Simulation summary

compound	space group	system	theory	remark	result
tetragonal Th₂SbO₂I	P4mm	Se atom occupying an I lattice site (Se_I), substituted fraction x = 1/4	PBEsol	-	lattice parameter a 4.096 angstrom; lattice parameter c 7.498 angstrom; average nearest-neighbor distance at the 13-coordinate dopant site 3.356 angstrom; per-atom volume change ΔV/V0 -2.035 %
1T-PtSSe	-	nanosheet, 2 ML	LDA	doubtful	electron affinity 5.6 eV